| Compound | Space group | Case | Functional | Quadrupole coupling eQVzz/h of ²⁷Al [MHz] | Net spin on the atom (in its Voronoi cell) [electrons] |
|---|---|---|---|---|---|
| AlN (aluminum nitride) | - | N vacancy adjacent to S replacing N (VN–SN), charge -1, spin 1/2, about C1 symmetry, nucleus: Al with 3 N at 1.94 to 1.97 Å, with the most spin | PBEsol on HSE06 geometries | -4.25 | 0.183 |
| α-Al2O3 | R-3c | La on Al's site next to Y on Al's site, charge -1, spin 1/2, about C1 symmetry, nucleus: Al with 6 O at 1.83 to 2.01 Å, 2.98 Å from the atom with the most spin | PBEsol on HSE06 geometries | -4.15 | 0.005 |